DFT results

[vdW-DF2] ordered Sc0.5Ga0.5N [P3m1]: volume = 14 Å³ per atom